Q: What does PBEsol give for monoclinic MgCa4SrS6 in C2/m, No. 12?
A: The lowest photon energy hν with α ≥ 10 μm⁻¹ is 3.267 eV, the reflectance at 589 nm is 19.40 %, the refractive index at 589 nm is 2.574, the k at 589 nm is 0.000, the refractive index at 193 nm is 2.268 and the k at 193 nm is 1.793.

Q: What does r2SCAN+D3(BJ) give for monoclinic PSeCl in P2_1/m, No. 11 (on the lattice of AsSeCl)?
A: The lowest photon energy hν with α ≥ 10 μm⁻¹ is 2.199 eV, the reflectance at 589 nm is 33.93 %, the refractive index at 589 nm is 3.753, the k at 589 nm is 0.359, the refractive index at 193 nm is 1.419 and the k at 193 nm is 1.727.

Q: What does HSE06 give for orthorhombic GaCd2CuSe4 in Pmn2_1, No. 31?
A: The lowest photon energy hν with α ≥ 10 μm⁻¹ is 2.852 eV, the reflectance at 589 nm is 22.90 %, the refractive index at 589 nm is 2.789, the refractive index at 193 nm is 2.212 and the k at 193 nm is 1.823.

Task: estimate the PBEsol result for trigonal ordered Mg2Sn0.5Si0.5O4 in P3m1, No. 156.
Answer: lowest photon energy hν with α ≥ 10 μm⁻¹ 3.895 eV, reflectance at 589 nm 9.826 %, refractive index at 589 nm 1.913, k at 589 nm 0.000, refractive index at 193 nm 2.115 and k at 193 nm 0.164

Task: estimate the PBEsol result for monoclinic ordered Rb2Na0.5Li0.5BP2 in Cm, No. 8 (on the lattice of K4NaLiB2P4).
Answer: lowest photon energy hν with α ≥ 10 μm⁻¹ 2.204 eV, reflectance at 589 nm 29.91 %, refractive index at 589 nm 3.400, k at 589 nm 0.209, refractive index at 193 nm 1.704 and k at 193 nm 1.479

Q: What does HSE06 give for tetragonal TiLi2Ag2S4 in I-42m, No. 121 (+1% uniaxial strain along [001])?
A: The lowest photon energy hν with α ≥ 10 μm⁻¹ is 3.370 eV, the reflectance at 589 nm is 17.06 %, the refractive index at 589 nm is 2.407, the k at 589 nm is 0.000, the refractive index at 193 nm is 1.402 and the k at 193 nm is 0.917.

Task: estimate the HSE06 result for tetragonal silver aluminium selenide in P-4m2, No. 115 (-1.5% biaxial strain in the (001) plane).
Answer: lowest photon energy hν with α ≥ 10 μm⁻¹ 3.812 eV, reflectance at 589 nm 19.42 %, refractive index at 589 nm 2.572, k at 589 nm 0.087, refractive index at 193 nm 2.345 and k at 193 nm 1.539
In the lab, unstrained AgAlSe2 (chalcopyrite, I-42d) shows a refractive index of 2.47.

Task: estimate the HSE06 result for monoclinic ordered Ba0.5Sr0.5O2 in C2/m, No. 12 (at 12 GPa).
Answer: lowest photon energy hν with α ≥ 10 μm⁻¹ 7.971 eV, reflectance at 589 nm 9.615 %, refractive index at 589 nm 1.899, k at 589 nm 0.000, refractive index at 193 nm 2.101 and k at 193 nm 0.048

Q: What does r2SCAN+rVV10 give for PdTeO3 in P21/m (+1% biaxial strain in the (001) plane)?
A: The lowest photon energy hν with α ≥ 10 μm⁻¹ is 2.113 eV, the reflectance at 589 nm is 25.00 %, the refractive index at 589 nm is 2.918, the k at 589 nm is 0.460, the refractive index at 193 nm is 1.898 and the k at 193 nm is 1.347.

Task: estimate the r²SCAN result for orthorhombic Hg2BeTe3 in Cmc2_1, No. 36.
Answer: lowest photon energy hν with α ≥ 10 μm⁻¹ 1.966 eV, reflectance at 589 nm 38.31 %, refractive index at 589 nm 4.129, refractive index at 193 nm 1.535 and k at 193 nm 2.250

Q: What does HSE06 give for tetragonal calcium molybdate in P4/nbm, No. 125?
A: The lowest photon energy hν with α ≥ 10 μm⁻¹ is 5.366 eV, the reflectance at 589 nm is 11.78 %, the refractive index at 589 nm is 2.045, the k at 589 nm is 0.000 and the refractive index at 193 nm is 2.427.
In experiments on CaMoO4 (powellite, tetragonal, I41/a), the refractive index is 1.974 (at 589 nm).

Q: What does r²SCAN give for sillimanite (Al2SiO5) in Pnma, No. 62?
A: The lowest photon energy hν with α ≥ 10 μm⁻¹ is 7.579 eV, the reflectance at 589 nm is 5.934 %, the refractive index at 589 nm is 1.644, the k at 589 nm is 0.000, the refractive index at 193 nm is 1.850 and the k at 193 nm is 0.034.
When Al2SiO5 (Pnma) is measured, the refractive index is 1.66 (sillimanite, at 589 nm).

Task: estimate the TASK result for cubic CoRb3H6 in Fm-3m, No. 225 (+2.4% biaxial strain in the (111) plane, other dimensions held).
Answer: lowest photon energy hν with α ≥ 10 μm⁻¹ 5.257 eV, reflectance at 589 nm 7.011 %, refractive index at 589 nm 1.720, k at 589 nm 0.000, refractive index at 193 nm 0.797 and k at 193 nm 1.544

Task: estimate the r²SCAN result for monoclinic ordered Mg0.75Hg0.25S0.25Se0.75 in Pm, No. 6.
Answer: lowest photon energy hν with α ≥ 10 μm⁻¹ 2.738 eV, reflectance at 589 nm 20.10 %, refractive index at 589 nm 2.606, k at 589 nm 0.206, refractive index at 193 nm 2.402 and k at 193 nm 1.670

Task: estimate the PBEsol result for tetragonal ordered FrNa0.5Li0.5Se in P-4m2, No. 115.
Answer: lowest photon energy hν with α ≥ 10 μm⁻¹ 3.119 eV, reflectance at 589 nm 20.15 %, refractive index at 589 nm 2.616, k at 589 nm 0.169, refractive index at 193 nm 1.364 and k at 193 nm 1.427

Q: What does rMS-RPBEl give for rhombohedral NaBrF2 in R-3m, No. 166 (-3.6% biaxial strain in the (0001) plane)?
A: The lowest photon energy hν with α ≥ 10 μm⁻¹ is 5.265 eV, the reflectance at 589 nm is 5.838 %, the refractive index at 589 nm is 1.637, the k at 589 nm is 0.000, the refractive index at 193 nm is 1.260 and the k at 193 nm is 2.433.

Task: estimate the rev-vdW-DF2 result for Sn2Pt2S3Se5 in Pm (on the lattice of Ti2Pt2S3Se5).
Answer: lowest photon energy hν with α ≥ 10 μm⁻¹ 1.297 eV, reflectance at 589 nm 48.88 %, refractive index at 589 nm 4.016, k at 589 nm 2.503, refractive index at 193 nm 1.626 and k at 193 nm 2.344

Task: estimate the HLE16 result for monoclinic Al2InAs3 in Cm, No. 8 (Cm order).
Answer: lowest photon energy hν with α ≥ 10 μm⁻¹ 2.581 eV, reflectance at 589 nm 29.33 %, refractive index at 589 nm 3.347, k at 589 nm 0.218, refractive index at 193 nm 1.416 and k at 193 nm 2.593

Task: estimate the PBEsol result for monoclinic NbCuO3 in P2_1/c, No. 14 (-1% biaxial strain in the (001) plane).
Answer: lowest photon energy hν with α ≥ 10 μm⁻¹ 1.557 eV, reflectance at 589 nm 35.90 %, refractive index at 589 nm 3.277, k at 589 nm 1.468, refractive index at 193 nm 2.005 and k at 193 nm 1.490

Q: What does r2SCAN+D3(BJ) give for monoclinic AuAgBr4 in C2/m, No. 12?
A: The lowest photon energy hν with α ≥ 10 μm⁻¹ is 0.776 eV, the reflectance at 589 nm is 26.10 %, the refractive index at 589 nm is 2.401, the k at 589 nm is 1.195, the refractive index at 193 nm is 2.561 and the k at 193 nm is 0.998.

Q: What does HLE17 give for TlYbF3 in Pm-3m?
A: The lowest photon energy hν with α ≥ 10 μm⁻¹ is 5.998 eV, the reflectance at 589 nm is 5.825 %, the refractive index at 589 nm is 1.636, the k at 589 nm is 0.000, the refractive index at 193 nm is 2.194 and the k at 193 nm is 0.339.

Task: estimate the PBEsol result for chalcopyrite silver thiogallate (+1.2% biaxial strain in the (100) plane).
Answer: lowest photon energy hν with α ≥ 10 μm⁻¹ 2.406 eV, reflectance at 589 nm 26.84 %, refractive index at 589 nm 3.119, k at 589 nm 0.297, refractive index at 193 nm 2.418 and k at 193 nm 1.895
In experiments on unstrained AgGaS2 (chalcopyrite, I-42d), the refractive index is 2.4.

Q: What does PBEsol give for cubic AlCoNbLi in F-43m, No. 216 (-2.4% uniaxial strain along [110])?
A: The lowest photon energy hν with α ≥ 10 μm⁻¹ is 1.225 eV, the reflectance at 589 nm is 67.37 %, the refractive index at 589 nm is 5.428, the k at 589 nm is 5.023, the refractive index at 193 nm is 1.746 and the k at 193 nm is 2.508.

Q: What does HSE12s give for triclinic tungsten thiotetrachloride in P-1, No. 2?
A: The lowest photon energy hν with α ≥ 10 μm⁻¹ is 2.999 eV, the reflectance at 589 nm is 17.55 %, the refractive index at 589 nm is 2.442, the k at 589 nm is 0.000, the refractive index at 193 nm is 1.923 and the k at 193 nm is 0.714.